The band of the antisymmetric Si-C stretch of CH3 bonded to Si (mixed with the rock of CH3 bonded to Si; skeletal bend at Si bonded to two C and two N; the higher in wavenumber of 2 such; one mode per cell) at the reacting site after the step N-H* + SiMe2(NMe2)2 → N-SiMe2(NMe2)* + HNMe2 on β-Si3N4(0001) with 6.0 NH2 and 6.0 NH per nm² (1.5 nm² cell) was studied in PBEsol (remark: not checked against measurements; the product may have lower forms), where its IR band intensity per simulation cell (electric field along the surface normal) equals 9.8 km/mol. The band of the Si-H stretch of SiH bonded to two Si and Sn (one mode per cell) at the reacting site after the step H* + H* → H2(g) (at neighbouring atoms of two dimers in one row (Si-H and Sn-H)) on Si(001)-2x1 with a chemisorbed H layer (2.4 nm² cell) was studied in PBEsol (remark: not checked against measurements; the product may have lower forms), where its IR band intensity per simulation cell (electric field along the surface normal) equals 13 km/mol. The band of the Si-O stretch of OH bonded to Si (mixed with the bend of OH bonded to Si; motion of the slab's own bonds; one mode per cell) at the reacting site after the step O-HfCl3* + H → O-HfCl2* + HCl (earlier: HfCl4 binds at O-H and loses Cl as HCl) on α-cristobalite SiO2(101) with 4.9 single silanols per nm² (1.6 nm² cell) was studied in rev-vdW-DF2 (remark: not checked against measurements; the product may have lower forms; less sure, as it couples to atoms that were held), where its IR band intensity per simulation cell (electric field along the surface normal) equals 41 km/mol. Within rev-vdW-DF2, the band of the rock of SiH2 bonded to N and O (one mode per cell) at the reacting site before the step O-SiH2(NEt2)* + H2O → O-SiH2(OH)* + HNEt2 (earlier: SiH2(NEt2)2 binds at O-H and loses NEt2 as HNEt2) on amorphous InGaZnO4 with 6.9 OH/nm² (1.2 nm² cell) (remark: not checked against measurements; one small patch, and a learned potential made the glass) is found to have an IR band intensity per simulation cell (electric field along the surface normal) of 11 km/mol. Within r2SCAN+rVV10, the band of the C-C stretch of C bonded to three C and Ru (mixed with the antisymmetric deformation of CH3 bonded to C; one mode per cell) at the reacting site after the step Ru(dmbd)(CO)3 → Ru(dmbd)(CO)2* + CO* (dmbd = 2,3-dimethylbutadiene) on Mo(110) with no preadsorbed species (1.1 nm² cell) (remark: not checked against measurements; the product may have lower forms) is found to have an IR band intensity per simulation cell (electric field along the surface normal) of 5.9 km/mol.